With PBEsol, we obtain for intermetallic TiAg$_{2}$ (Cmcm, No. 63) (lattice parameters set to TiCu$_{2}$ values) a mean distance to the closest neighbouring atom of 2.583 Å and an average of the 12 shortest interatomic distances from the Ag site of 2.629 Å.
Calculations on fluorite-type LaH$_{2}$ (Fm$\bar{3}$m, No. 225) with PBEsol yield an electron-phonon coupling constant λ of 0.194 and a mean free path l$_{e}$ of conduction electrons at room temperature of 10.77 nm.
Calculations on ZnMgTi$_{2}$Sc$_{4}$N$_{2}$ (I4/mmm, No. 139) with r2SCAN yield a mean density of states in a window of roughly ±0.2 eV centred on E$_{F}$ of 0.501 states/eV per atom.
Calculations on Al$_{3}$InAsSb$_{3}$ (R3m, No. 160) with HSE06 yield an average electron effective mass of 0.16 m₀.
With HSE06, we obtain for intermetallic LaTi$_{2}$In$_{3}$ (P4/mmm, No. 123) (lattice parameters set to LaSc$_{2}$In$_{3}$ values) a mean density of states in a window of roughly ±0.2 eV centred on E$_{F}$ of 0.565 states/eV per atom, a near-E$_{F}$ spin polarization of -7.48 % and a largest atomic spin magnetic moment of 1.546 μB.
Calculations on YHBrI (P6$_{3}$mc, No. 186) with LDA yield a formation enthalpy of -1.73 eV atom⁻¹.
With vdW-DF2, we obtain for AlB$_{2}$N$_{3}$ (P3m1, No. 156) an atomic volume of 7.7 Å3/atom.
Calculations on intermetallic FePt$_{2}$Pd (P4/mmm, No. 123) with r2SCAN (remark: not the ground state) yield a ρ of 15.79 g/cc, a mean distance to the closest neighbouring atom of 2.670 Å, an a-axis lattice constant of 2.739 Å, a c-axis length of 7.742 Å and an average of the 12 shortest interatomic distances from the Fe site of 2.678 Å.
With MACE-MPA-0 (machine-learned potential), we obtain for LaTiAs2 (R-3m) a B$_{0}$ of 83 GPa.
With PBEsol, we obtain for intermetallic Ga$_{3}$In$_{2}$Bi$_{5}$ (I$\bar{4}$m2, No. 119) (biaxially strained by +2.4% in the (100) plane) (remark: without LO-TO splitting) a highest phonon wavenumber at q = 0 (without LO–TO splitting) of 174 cm-1.
Calculations on ZrIrAl (P63/mmc) with rev-vdW-DF2 yield a mean density of states in a window of roughly ±0.2 eV centred on E$_{F}$ of 0.446 states/eV per atom.
With PBEsol+D3, we obtain for PNO (P3$_{2}$, No. 145) a calculated bandgap of 5.51 eV.
Calculations on HgCd3S4 (R3m) with PET-MAD-S 1.6+D3(BJ) (machine-learned potential) yield an atomic volume of 25.2 Å3/atom.
With LDA, we obtain for zirconium titanium platinum silicide (ZrTi$_{2}$Pt$_{3}$Si$_{3}$) (P3m1, No. 156) an average electron effective mass of 0.47 m₀.
With TM, we obtain for intermetallic AuAg (Fd$\bar{3}$m, No. 227) (remark: doubtful) a mean density of states in a window of roughly ±0.2 eV centred on E$_{F}$ of 0.306 states/eV per atom.
Calculations on intermetallic HfTaInAl (P4mm, No. 99) with HSEsol (remark: without LO-TO splitting) yield a highest phonon wavenumber at q = 0 (without LO–TO splitting) of 331 cm-1.
With HSE06, we obtain for KSeO2H (P21/m) (on the lattice of KSeO2F) a wavenumber of the lowest-lying optical phonon at the Brillouin zone centre (negative if imaginary) of 48.31 cm-1.
Calculations on yttrium scandium nitride (Y$_{2}$Sc$_{3}$N$_{5}$) (R3m, No. 160) with optPBE-vdW yield an atomic volume of 16.2 Å3/atom.
Calculations on cadmium tantalum oxide (CdTa$_{2}$O$_{6}$) (Imm2, No. 44) with r2SCAN+D3(BJ) yield a relative permittivity ε$_{r}$ (electronic contribution, averaged over directions) of 5.142 and a mean long-wavelength refractive index of 2.268.
Calculations on Zn$_{3}$MgSe$_{3}$Te (P3m1, No. 156) ((11$\bar{2}$0) plane strained biaxially by +1%, remaining dimensions unchanged) with r2SCAN yield an elastic strain energy of 2.023 meV/atom and a direction-averaged in-plane stress σ$_{ip}$ (positive for tension) of 1.263 GPa.
With MS0, we obtain for Ga$_{5}$In$_{2}$N$_{4}$As$_{3}$ (Cm, No. 8) a mean density of states in a window of roughly ±0.4 eV centred on E$_{F}$ of 0.067 states/eV per atom.
With PBEsol+D3(BJ), we obtain for wurtzite GaP (P63mc) (+1.2% biaxial strain in the (10-10) plane) an elastic strain energy of 3.310 meV/atom and a direction-averaged in-plane stress σ$_{ip}$ (positive for tension) of 2.200 GPa.
Calculations on lanthanum lutetium gold oxide (La$_{3}$LuAu$_{4}$O$_{4}$) (I4mm, No. 107) with PBEsol yield a wavenumber of the lowest-lying optical phonon at the Brillouin zone centre (negative if imaginary) of 13.81 cm-1.
Calculations on η-Sn$_{4}$Au (Ccce, No. 68) (biaxially strained by +1.6% in the (001) plane) with MACE-MPA-0 (machine-learned potential) yield a wavenumber of the lowest-lying optical phonon at the Brillouin zone centre (negative if imaginary) of 18.78 cm-1.
Calculations on intermetallic Sc$_{4}$PtIr$_{3}$ (I4/mmm, No. 139) with r2SCAN yield a mean density of states in a window of roughly ±0.2 eV centred on E$_{F}$ of 0.334 states/eV per atom.
With r2SCAN, we obtain for barium tin sulfide (BaSnS$_{2}$) (Pm, No. 6) a formation enthalpy of -1.51 eV atom⁻¹.
With PET-OMAD-S (machine-learned potential), we obtain for In$_{4}$PAs$_{3}$ (Pm, No. 6) a B$_{0}$ of 56 GPa.
Calculations on B$_{4}$PAsSb$_{2}$ (Pmm2, No. 25) (under 6 GPa) with HSE06 (remark: without LO-TO splitting) yield a highest phonon wavenumber at q = 0 (without LO–TO splitting) of 757 cm-1.
Calculations on GaInSSe (R3m, No. 160) with rev-vdW-DF2 yield a wavenumber of the lowest-lying optical phonon at the Brillouin zone centre (negative if imaginary) of 51.15 cm-1.
With r2SCAN, we obtain for TlAt (Fm-3m) an atomic volume of 45.9 Å3/atom.
Calculations on calcium indium oxide (CaIn$_{2}$O$_{4}$) (Fd$\bar{3}$m, No. 227) with M05 yield a calculated bandgap of 4.57 eV. Measurements on CaIn2O4 (Pnma) find a band gap of 3.2 eV (powder, approximate, RuO2-loaded photocatalyst).
Calculations on MgLa2SiO6 (C2/m) (on the lattice of MgLa2TiO6) with PBEsol yield a static ε$_{r}$ of 35.6.